Calculated properties

1. amorphous SiO2 with 4.1 OH per nm², reaction O-H* + WF6 → O-WF5* + HF at a full inhibitor layer of (dimethylamino)trimethylsilane (bound by SiMe3(NMe2) + H* → SiC3H9* + C2H7N; 2.8 per nm²), 1.45 nm² cell: r2SCAN+rVV10 (remark: not checked against measurements; one patch of a glass that a learned potential made; the slab has a lower form) transition-state energy (relative to the separated reactants) 1.47 eV, activation barrier (from the adsorbed state) 1.81 eV, shift of the transition-state energy by the inhibitor (inhibited less uninhibited surface, each at its best site) 1.52 eV, reaction energy (from the separated reactants to the adsorbed products) 0.47 eV, reaction energy (from the separated reactants to the separated products) 0.94 eV
2. clean (0001) surface of ruthenium, reaction Ti(NMe2)4 → Ti(NMe2)3* + NMe2* (Ti(NMe2)4 = tetrakis(dimethylamido)titanium) at a full inhibitor layer of acetylacetone (enol) (bound by Hacac → C5H7O2* + ½ H2; 2.5 per nm²), less one molecule per cell,, supercell area of 1.57 nm²: optB88-vdW//r2SCAN+rVV10 (remark: not checked against measurements; from a constrained structure, not a true saddle; the inhibitors move aside, over an unknown barrier) transition-state energy (relative to the separated reactants) 0.94 eV, activation barrier (from the adsorbed state) 2.01 eV, shift of the transition-state energy by the inhibitor (inhibited less uninhibited surface, each at its best site) 3.22 eV
3. amorphous Si3N4 with 4.3 NH2 and 4.3 NH per nm², reaction [C2F3O2]* + HfCp(NMe2)3 → NMe2* + [C2F3O2]Hf(C5H5)(NMe2)2 (HfCp(NMe2)3 = (cyclopentadienyl)tris(dimethylamido)hafnium) at a full inhibitor layer of CF3COOH (bound by CF3COOH + NH2* → C2O2F3* + NH3; 3.4 per nm²), 1.16 nm² cell: optB88-vdW//r2SCAN+rVV10 (remark: not checked against measurements; a higher saddle may lie on the way; its edge-sharing tetrahedra may be unusually reactive; one patch of a glass that a learned potential made; the slab has a lower form) transition-state energy (relative to the separated reactants) 1.94 eV, activation barrier (from the adsorbed state) 3.00 eV
4. hydroxylated α-Al2O3(0001), with 15.3 bridging OH per nm², reaction O-H* + SiH(NMe2)3 → O-SiH(NMe2)2* + HNMe2 (first ligand exchange), 1.37 nm² cell: ωB97M-V//r2SCAN+rVV10 (remark: r2SCAN+rVV10 missed its lab check on barriers) transition-state energy (relative to the separated reactants) 0.60 eV, reverse barrier (from the adsorbed products) 1.81 eV